DFT results

- Sn3Ge3N8 in R-3m: PBEsol harmonic mean of the directional hole effective masses 0.682 m_e
- tetragonal AgMn3N in No. 115, biaxial ε_∥ = -1.5%, (001) plane: MACE-MPA-0 (machine-learned potential) (remark: doubtful) energy difference ΔE with respect to the unstrained lattice 3.520 meV per atom, mean biaxial stress (tension positive) -3.116 GPa
- L12 Pt3Ge in No. 221: AM05 density of states within about 0.2 eV of the Fermi energy 0.389 states/eV per atom, average Fermi velocity 3.152 10⁵ m/s
- wurtzite boron phosphide, under 2.5 GPa pressure: LDA cell length a 3.146 angstrom, unit-cell parameter c 5.221 angstrom, density 3.102 g cm⁻³, average nearest-neighbor distance 1.932 angstrom, shortest P–neighbor distance in the first coordination shell 1.932 angstrom, distance from P to its farthest first-shell neighbor 1.952 angstrom [measured: BP (sphalerite, F-43m) at ambient pressure: density = 2.9 g/cm³ (low-temperature form)]
- monoclinic GaInScN3 in No. 15: PBE calculated band gap E_g 1.5 eV
- cubic YSrNa3Se4 in No. 215: PBE (remark: without LO-TO splitting) highest phonon wavenumber at q = 0 (without LO–TO splitting) 230 cm⁻¹
- monoclinic Cu5Pt3 in No. 10: SevenNet-0 (machine-learned potential) G_VRH 58.34 GPa, Hill Young's modulus E_H 158.2 GPa, VRH Poisson's ratio 0.356, longitudinal wave velocity of the polycrystalline aggregate 4.333 km s⁻¹, v_t (polycrystal) 2.050 km s⁻¹, Debye temperature from elastic wave velocities 288.4 K
- rhombohedral ordered Cd0.5Zn0.5SnO3 in No. 146, sheared by +3.38% between the [1-100] and [0001] axes: HSE06@PBE calculated band gap E_g 3.0 eV